Computed values

According to r2SCAN+SOC, a hexagonal InCuSc(11-20) slab (P6_3/mmc, #194) (4.5 Å thick) has a near-Fermi-level density of states (DOS, window half-width ≈ 0.2 eV) of 0.981 states/eV per atom. According to r2SCAN, a trigonal Ga3AuSc2(11-20) slab (P3m1, #156) (6.5 Å thick) has a near-Fermi-level density of states (DOS, window half-width ≈ 0.2 eV) of 0.722 states/eV per atom. At the PBEsol level, a (100) film of PdCu3 (about 7 Å thick, with Zn for the outermost Cu) shows a near-Fermi-level density of states (DOS, window half-width ≈ 0.2 eV) of 0.465 states/eV per atom. At the r2SCAN level, a (001) slab of TiSc4Sb5 (thickness ≈ 14 Å, indexed as {100} in the underlying cubic cell) shows a near-Fermi-level density of states (DOS, window half-width ≈ 0.2 eV) of 0.313 states/eV per atom. According to PBEsol, the (110) surface of Pt2Ni3Al5 (P4/mmm) (4.2 Å film) has a near-Fermi-level density of states (DOS, window half-width ≈ 0.2 eV) of 0.621 states/eV per atom. At the HISS level, a tetragonal GaLa5Se4(100) slab (I4/m, #87) (4.8 Å thick) shows a near-Fermi-level density of states (DOS, window half-width ≈ 0.2 eV) of 0.533 states/eV per atom. At the r2SCAN level, monoclinic RuNb2Te4 (C2/m, #12) shows a near-Fermi-level density of states (DOS, window half-width ≈ 0.2 eV) of 0.413 states/eV per atom. According to PBEsol, a (100) film of MnPd2Ga (about 8 Å thick ({110} on the underlying tetragonal axes)) (remark: doubtful) has a near-Fermi-level density of states (DOS, window half-width ≈ 0.2 eV) of 0.555 states/eV per atom and a spin polarization around the Fermi energy of -7.07 %. According to PBEsol, a hexagonal AlCo3Hf2(10-10) slab (P6_3/mmc, #194) (4.3 Å thick) has a near-Fermi-level density of states (DOS, window half-width ≈ 0.2 eV) of 1.156 states/eV per atom. At the r2SCAN level, a tetragonal SnNiBaGe2(100) slab (I4mm, #107) (6.9 Å thick) shows a near-Fermi-level density of states (DOS, window half-width ≈ 0.2 eV) of 0.581 states/eV per atom. According to PBEsol, rhombohedral Ti2MgC (R-3m, #166) has a near-Fermi-level density of states (DOS, window half-width ≈ 0.2 eV) of 0.549 states/eV per atom and a ⟨vF⟩ of 2.574 10⁵ m/s. According to PBEsol, a tetragonal GaInAsSb(110) slab (P4mm, #99) (10.8 Å thick) has a near-Fermi-level density of states (DOS, window half-width ≈ 0.2 eV) of 0.296 states/eV per atom. At the r2SCAN level, tetragonal Al8Ag (I4/mmm, #139) shows a near-Fermi-level density of states (DOS, window half-width ≈ 0.2 eV) of 0.307 states/eV per atom. At the r2SCAN level, the (110) surface of TiTa4Mo5 (P4/mmm) (6.8 Å film) (remark: doubtful) shows a near-Fermi-level density of states (DOS, window half-width ≈ 0.2 eV) of 0.929 states/eV per atom. At the HISS level, the (010) surface of NiCu2Al2 (Cm) (3.5 Å film) (remark: doubtful) shows a near-Fermi-level density of states (DOS, window half-width ≈ 0.2 eV) of 0.264 states/eV per atom. According to PBEsol, a tetragonal CuMnZr2(110) slab (P4/mmm, #123) (9.0 Å thick) has a near-Fermi-level density of states (DOS, window half-width ≈ 0.2 eV) of 1.083 states/eV per atom. According to LDA, a tetragonal CuAgMg(001) slab (P4/nmm, #129) (10.0 Å thick) has a near-Fermi-level density of states (DOS, window half-width ≈ 0.2 eV) of 0.368 states/eV per atom. According to r2SCAN, a tetragonal Zn5Ag4Pd(110) slab (P4/mmm, #123) (8.8 Å thick) has a near-Fermi-level density of states (DOS, window half-width ≈ 0.2 eV) of 0.319 states/eV per atom. At the r2SCAN level, tetragonal Al3Fe2 (I4/mmm, #139) shows a near-Fermi-level density of states (DOS, window half-width ≈ 0.2 eV) of 0.853 states/eV per atom and a largest local spin magnetic moment μ_spin of 0.034 μ_B. At the PBEsol level, a rhombohedral ordered InAs0.4Sb0.6(11-20) slab (R-3m, #166) (6.1 Å thick) shows a near-Fermi-level density of states (DOS, window half-width ≈ 0.2 eV) of 0.531 states/eV per atom. According to HSEsol, the (11-20) surface of VMoC (P3m1) (7.4 Å film) has a near-Fermi-level density of states (DOS, window half-width ≈ 0.2 eV) of 0.530 states/eV per atom. According to optB88-vdW, a tetragonal Zn3Pd(100) slab (I4/mmm, #139) (3.7 Å thick) (remark: doubtful) has a near-Fermi-level density of states (DOS, window half-width ≈ 0.2 eV) of 0.421 states/eV per atom. At the HSE06 level, a trigonal W7V2(10-10) slab (P-3m1, #164) (7.6 Å thick) shows a near-Fermi-level density of states (DOS, window half-width ≈ 0.2 eV) of 0.529 states/eV per atom. According to r2SCAN, a tetragonal PdAsO4(110) slab (I4_1md, #109) (9.2 Å thick) has a near-Fermi-level density of states (DOS, window half-width ≈ 0.2 eV) of 0.346 states/eV per atom. At the r2SCAN+SOC level, a tetragonal ZrScTe(001) slab (P4/nmm, #129) (7.9 Å thick) shows a near-Fermi-level density of states (DOS, window half-width ≈ 0.2 eV) of 1.464 states/eV per atom. At the HSE06 level, a monoclinic Zr8C3N2(110) slab (C2/m, #12) (5.6 Å thick) shows a near-Fermi-level density of states (DOS, window half-width ≈ 0.2 eV) of 0.659 states/eV per atom. According to LDA, a rhombohedral Pd3S2(0001) slab (R32, #155) (10.3 Å thick) has a near-Fermi-level density of states (DOS, window half-width ≈ 0.2 eV) of 0.556 states/eV per atom. At the r2SCAN level, orthorhombic BiInCuCo (Pmc2_1, #26) shows a near-Fermi-level density of states (DOS, window half-width ≈ 0.2 eV) of 0.679 states/eV per atom. At the HSE06 level, a cubic AlNiPdTi(110) slab (F-43m, #216) (10.6 Å thick) shows a near-Fermi-level density of states (DOS, window half-width ≈ 0.2 eV) of 0.483 states/eV per atom. According to r2SCAN, the (110) surface of Nb4Mn5Al (P4/mmm) (6.4 Å film) has a near-Fermi-level density of states (DOS, window half-width ≈ 0.2 eV) of 0.833 states/eV per atom, a spin polarization around the Fermi energy of -19.57 % and a largest local spin magnetic moment μ_spin of 2.928 μ_B. At the r2SCAN+SOC level, monoclinic Ge2SnTe4 (C2/m, #12) shows a near-Fermi-level density of states (DOS, window half-width ≈ 0.2 eV) of 0.386 states/eV per atom. At the PBEsol level, the (100) surface of TiCrN (P4/nmm) (5.9 Å film) shows a near-Fermi-level density of states (DOS, window half-width ≈ 0.2 eV) of 0.737 states/eV per atom, a spin polarization around the Fermi energy of 18.08 % and a largest local spin magnetic moment μ_spin of 1.242 μ_B.